{"compound": "Cd5Hg2S7", "space_group": "R3m", "method": "SevenNet-l3i5 (machine-learned potential)", "E_f [eV per atom]": -0.50}
{"compound": "monoclinic PtWS4", "space_group": "No. 12", "method": "DFT-r2SCAN", "remark": "doubtful: it includes the strain energy of another functional's geometry", "E_f [eV per atom]": -0.39}